First-principles data

The (116) surface plane of CuAl₂AsSe₂ in I4̄m2, No. 119 (terminated by CuAl₂AsSe₂ over CuAl₂AsSe₂, from the bulk band edges) was studied in r2SCAN, where its CBM depth below vacuum equals 3.9 eV.
Within HSE06, the (001) surface plane of InSbS₃ in Pnma, No. 62 (terminated by S over Sb, from the bulk band edges) is found to have a CBM depth below vacuum of 4.3 eV.
Within r2SCAN, the (101̄1) surface plane of CaCu₂S₂ in P3̄m1, No. 164 (terminated by Cu over S, from the bulk band edges) is found to have a CBM depth below vacuum of 2.3 eV.
Within HSE06, the (001) surface plane of ordered Mg₀.₅Zn₀.₅S in P4̄m2, No. 115 (terminated by a half layer of Zn over S, from the bulk band edges) is found to have a CBM depth below vacuum of 3.0 eV.
The (100) surface of LiGaSi2O6 in C2/c (ending in O over LiGa, from the bulk band edges) was studied in r2SCAN, where its CBM depth below vacuum equals 3.0 eV.
The (101) surface plane of Ga₂SnTe in I4̄2d, No. 122 (terminated by a half layer of Ga over Te, from the bulk band edges) was studied in r2SCAN+rVV10, where its CBM depth below vacuum equals 4.2 eV.
The (118) surface plane of Bi₃O₂S₃ in I4/mmm, No. 139 (terminated by S over Bi, Bi and O₂S₂, from the bulk band edges) was studied in HSE06, where its CBM depth below vacuum equals 4.0 eV.
Within r2SCAN, the (100) surface plane of CaTi₂O₅ in Pbam, No. 55 (terminated by 2 O over Ca and TiO₂, from the bulk band edges) is found to have a CBM depth below vacuum of 4.2 eV.
Within HSE06, the (100) surface plane of CuMgZnF₆ in P4₂nm, No. 102 (terminated by 3 F over CuMgZn, from the bulk band edges) is found to have a CBM depth below vacuum of 4.8 eV.
Within HSE06, the (021) surface plane of Sr₄Fe₄O₁₁ in Cmmm, No. 65 (terminated by Sr₄O₄ over O, from the bulk band edges) is found to have a CBM depth below vacuum of 2.3 eV.
Within r2SCAN, the (10-11) surface of Sr4SnO6 in R-3c (ending in O over 2 Sr, from the bulk band edges) is found to have a CBM depth below vacuum of 0.3 eV.
Within r2SCAN+rVV10, the (011̄1) surface plane of Cs₂CeCl₆ in P3̄m1, No. 164 (terminated by 2 Cl over Cl, from the bulk band edges) is found to have a CBM depth below vacuum of 6.0 eV.
The (001) surface plane of ordered Mg₀.₂₅Cd₀.₇₅Te in I4̄2m, No. 121 (terminated by a half layer of Cd over 2 Te, from the bulk band edges) was studied in r2SCAN+rVV10, where its CBM depth below vacuum equals 3.9 eV.
The (111) surface plane of ordered Sr₀.₇₅Ca₀.₂₅CuO₂ in Pmmm, No. 47 (terminated by SrO over CuO, SrO, CuO and CaO, from the bulk band edges) was studied in r2SCAN, where its CBM depth below vacuum equals 3.9 eV.
Within HSE06, the (100) surface plane of Cu₃In₃SiSe₈ in P4̄, No. 81 (terminated by a half layer of CuIn₂ over 2 Se, from the bulk band edges) is found to have a CBM depth below vacuum of 4.4 eV.
Within r2SCAN, the (010) surface plane of YAgW₂O₈ in C2/m, No. 12 (terminated by Y over 2 O and W, from the bulk band edges) is found to have a CBM depth below vacuum of 1.9 eV.
Within HSE06, the (0001) surface plane of SrPdWO₆ in P312, No. 149 (terminated by a half layer of Sr over 3 O, from the bulk band edges) is found to have a CBM depth below vacuum of 2.0 eV.
Within HSE06, the (010) surface of CsHg5Cl11 in C2/m (ending in 2 Cl over 2 Hg, from the bulk band edges) is found to have a CBM depth below vacuum of 4.1 eV.
Within HSE06, the (110) surface plane of stannite Cu₂ZnSiTe₄ (terminated by a half layer of Cu₂Te₂ over ZnSiTe₂, from the bulk band edges) is found to have a CBM depth below vacuum of 4.3 eV.
Within HSE06, the (001) surface of CrTa2O6 in P42/mnm (ending in half a plane of CrO2 over TaO2, from the bulk band edges) is found to have a CBM depth below vacuum of 4.0 eV.
Within HSE06, the (100) surface plane of layered perovskite Ca₂Nb₂O₇ in P2₁, No. 4 (terminated by a half layer of O over Nb, from the bulk band edges) is found to have a CBM depth below vacuum of 2.9 eV.
The (001) surface plane of Zr₂Pt₂GaBi in I4̄2d, No. 122 (terminated by a half layer of Pt over Zr₂GaBi, from the bulk band edges) was studied in HSE06, where its CBM depth below vacuum equals 3.4 eV.
The (110) surface plane of K₂PdCl₄ in P4/mmm, No. 123 (terminated by a half layer of K over Cl, from the bulk band edges) was studied in r2SCAN+rVV10, where its CBM depth below vacuum equals 3.2 eV.
Within r2SCAN, the (100) surface plane of AlV₃O₉ in C2/c, No. 15 (terminated by a half layer of Al over O, from the bulk band edges) is found to have a CBM depth below vacuum of 5.8 eV.